Calculated properties

O3SnTi (P2_1/m) / r²SCAN+rVV10 / V/N: 14.0 Å3/atom
cubic perovskite SrFeO3 (Pm-3m), Zr substituting for Sr, 25% Zr / r2SCAN / average DOS within approximately ±0.4 eV of the Fermi level: 0.179 states/eV per atom / spin polarisation of the electronic states near the Fermi level: 38.79 % / M_tot per cell: 17.98 μB / maximum atom-resolved spin moment: 3.663 μB
orthorhombic ruthenium diboride, Pt_Ru defect, substituted fraction x = 1/8 / r2SCAN / average DOS within approximately ±0.4 eV of the Fermi level: 0.310 states/eV per atom
Li2MnSe4Zr (P2/m) / HSE06 (remark: not the ground state) / average DOS within approximately ±0.4 eV of the Fermi level: 0.019 states/eV per atom / maximum atom-resolved spin moment: 4.591 μB
CuMg6Pd2 (P-3m1) / r2SCAN / lattice constant a: 4.586 Å / unit-cell parameter c: 8.594 Å
ordered Cs1.5Rb0.5PdH4 (P-4) / WC (remark: doubtful: it includes the strain energy of another functional's geometry) / energy relative to the composition-weighted average of Cs2PdH4 and Rb2PdH4 in their P42/mnm forms: 1.794 meV/atom
Sr3AsBi (Pmmn), (100) surface, 9.6 Å film / r²SCAN+SOC / computed bandgap energy: 0.43 eV
AlCuTi4 (P4/mmm) / r2SCAN / lattice constant a: 2.924 Å / unit-cell parameter c: 11.19 Å
Heusler YCu2In (Fm-3m), (110) surface, 4.6 Å film / PBEsol / WF: 3.44 eV
Cu4GaY5 (P4/mmm) / PET-MAD-S 1.6 (machine-learned potential) / formation energy per atom: -0.32 eV atom⁻¹
Ti5NbRu6 (Immm), (001) surface, 19.5 Å film / r2SCAN / E_surf: 2.66 J m-2
ordered Cs0.5Rb0.5SbS2 (C2) / optPBE-vdW / conduction-band effective mass: 0.65 m0
PdCuIn4 (I422) / HSE06 (remark: doubtful: it includes the strain energy of another functional's geometry) / formation energy per atom: -0.30 eV atom⁻¹
Nb2Ru7Ta2Ti3 (Pm), V_Ru× defect (site 2 of 7), 28-atom cell, μi = μi(pure element) / PET-OMAD-S (machine-learned potential) / E_form: 2.02 eV
mitrofanovite Pt3Te4, Pd_Pt defect (next to 6 Te), Pd doping level: 16.7% / LDA / average DOS within approximately ±0.4 eV of the Fermi level: 0.352 states/eV per atom
HfZrV4 (F-43m), Na substituting for Hf, 1 in 4 / PBEsol / substitution energy E_sub: 2.69 eV
CuGaLaNi (R3m), (11-20) face, 8.4 Å thin film / HSE12s / average DOS within approximately ±0.2 eV of the Fermi level: 0.633 states/eV per atom
PtSbYb (F-43m), Yb_Pt× defect, 24 atoms per supercell / HSE06 / average DOS within approximately ±0.4 eV of the Fermi level: 0.881 states/eV per atom
Al3Co (P6_3/mmc), (0001) face, 3.7 Å thin film / LDA / average DOS within approximately ±0.2 eV of the Fermi level: 0.815 states/eV per atom / spin polarisation of the electronic states near the Fermi level: 51.01 % / maximum atom-resolved spin moment: 0.443 μB
SnS2 (stannic sulfide) (I4_1/amd) / GW (G₀W₀@HSE06) / computed max. energy gap near EF: 2.353 eV / computed energy gap between occupied and unoccupied states: 2.353 eV [experiment: SnS2 (phase not stated): band gap = 2.18 eV (bulk)]
Hf2S8SnZr (C2/m), atomically thin sheet, layer count 1 / HSE06+D3(BJ) / computed bandgap energy: 1.84 eV
AsBaO8PSe (Cm) / BLYP+D3 (remark: doubtful: the cell and its end members may not have kept one structure) / energy relative to the composition-weighted average of BaSeP2O8 and BaSeAs2O8 in their C2/m forms: 3.321 meV/atom
Mo3Nb2Ti (P4/mmm), (110) face, 9.0 Å thin film / HSE06 / WF: 4.58 eV
Ag2MgMnO4 (P2/m), Ag_Mn× defect, 32 atoms per supercell / r2SCAN / average outward displacement of the defect's nearest neighbors: 0.172 Å / maximum change in position of a host atom: 0.207 Å
AlIn8, film, in (100) orientation,, approx. thickness 10 Å, Ga instead of the outermost In / r2SCAN / average DOS within approximately ±0.2 eV of the Fermi level: 0.422 states/eV per atom
Fe4PdPt (F-43m) / AM05 / average DOS within approximately ±0.4 eV of the Fermi level: 0.894 states/eV per atom / spin polarisation of the electronic states near the Fermi level: -7.80 % / maximum atom-resolved spin moment: 2.275 μB
Ga4Pd8Y (C2/m), Sn_Ga defect, substituted fraction x = 1/8 / HSE06 / average DOS within approximately ±0.4 eV of the Fermi level: 0.333 states/eV per atom
CdCN2 (cadmium carbodiimide) (R-3m), Hf_Cd defect, substituted fraction x = 1/8 / optB86b-vdW (remark: doubtful: it includes the strain energy of another functional's geometry) / substitution energy E_sub: -1.76 eV
Bi2NaO6Sc (R3), Sc_Bi× defect (site 2 of 2), 30-atom cell, μi = μi(pure element) / MACE-MPA-0+D3(BJ) (machine-learned potential) / E_form: -5.33 eV
Pt5RhTa6 (Immm) / r²SCAN+SOC / average DOS within approximately ±0.4 eV of the Fermi level: 0.540 states/eV per atom
Ge2TaTi2 (P4/mbm), (100) face, 10.2 Å thin film / r2SCAN / average DOS within approximately ±0.2 eV of the Fermi level: 0.777 states/eV per atom
HgInPSe (R3m), (11-20) face, 8.4 Å thin film / r2SCAN / ionisation energy: 5.67 eV